DFT results

Q: What does DFT-PBE give for LiO<sub>8</sub>Ti<sub>4</sub>Tl (space group No. 216)?
A: The density of states within about 0.4 eV of the Fermi level is 0.395 states/eV per atom, the spin polarisation near the Fermi level is 15.50 % and the largest spin moment on one atom is 0.193 μB.

Q: What does PBE+U give for NiSb2F12 (space group I-42d)?
A: The formation energy is -2.56 eV/atom.

Task: estimate the DFT (LDA) result for tetragonal N<sub>3</sub>Nb<sub>4</sub> (-2.4% (001) biaxial strain).
Answer: lattice constant a 4.217 Å, lattice constant c 8.603 Å, density 8.980 g/cm³, mean distance to the nearest neighbour 2.109 Å, shortest distance from N to its first shell of neighbours 2.109 Å and longest distance from N to its first shell of neighbours 2.154 Å
In experiments on unstrained N3Nb4 (γ, I4/mmm), a = 4.386, c = 8.683 Å. In experiments on unstrained NbN0.75 (alloy, tetragonal, I4/mmm), the density is 8.32 g/cm³ (300 K, 42.9 at.% N).

Q: What does HSE03 give for Al<sub>2</sub>InN<sub>4</sub>Sc (space group No. 10)?
A: The theoretical smallest direct gap is 2.965 eV.

Q: What does rev-vdW-DF2 give for O<sub>6</sub>Si<sub>2</sub>Ti (space group No. 21) (pressure: 4 GPa)?
A: The volume is 15.2 Å³/atom.

Q: What does DFT-PBE give for CGe (space group No. 8) (-1.2% strain applied along the [010] axis)?
A: The density of states within about 0.2 eV of the Fermi level is 0.150 states/eV per atom, the energy relative to the unstrained cell is 1.794 meV/atom and the uniaxial stress, positive in tension is -3.713 GPa.

Q: What does DFT-PBEsol give for ordered Sn<sub>0.2</sub>Si<sub>0.8</sub>C (space group No. 156) (-3.6% (0001) biaxial strain, out-of-plane dimension fixed)?
A: The energy relative to the unstrained cell is 51.67 meV/atom and the mean in-plane stress, positive in tension is -21.50 GPa.

Q: What does DFT (LDA) give for B<sub>8</sub>C<sub>4</sub>LaNd (space group No. 139) (remark: not the ground state)?
A: The magnetic moment is 0.23 μB/atom.

Q: What does MACE-MPA-0 (machine-learned potential) give for CuPt-ordered GaP<sub>0.5</sub>As<sub>0.5</sub> (-1% (0001) biaxial strain)?
A: The energy relative to the unstrained cell is 2.241 meV/atom and the mean in-plane stress, positive in tension is -1.640 GPa.

Q: What does PET-OMAD-S (machine-learned potential) give for ordered Sc<sub>0.5</sub>Al<sub>0.5</sub>N (space group No. 156) (+3% (0001) biaxial strain)?
A: The volume is 12.2 Å³/atom.

Q: What does DFT-PBE give for Fe<sub>2</sub>NiPdPt<sub>2</sub> (space group No. 8) (+3.6% strain applied along the [100] axis)?
A: The magnetic moment is 1.26 μB/atom.

Q: What does HSE06@PBE give for ZrSi2O6 (space group C222) (at 4 GPa)?
A: The theoretical band gap is 6.83 eV.

Q: What does DFT-PBEsol give for NbS<sub>4</sub>W (space group No. 8) (+2.4% (100) biaxial strain)?
A: The density of states within about 0.2 eV of the Fermi level is 0.432 states/eV per atom.

Task: estimate the LAK result for Fe3AlSi (space group Pm-3m).
Answer: magnetic moment 1.30 μB/atom

Q: What does DFT-PBEsol give for Al<sub>2</sub>GeO<sub>7</sub>Si (space group No. 8) (remark: doubtful)?
A: The hole mass (harmonic mean over directions) is 1.862 m_e.

Task: estimate the CHGNet 0.3.0 (machine-learned potential) result for Co<sub>6</sub>Cu (space group No. 166) (-1% (0001) biaxial strain).
Answer: energy relative to the unstrained cell 2.140 meV/atom and mean in-plane stress, positive in tension -3.011 GPa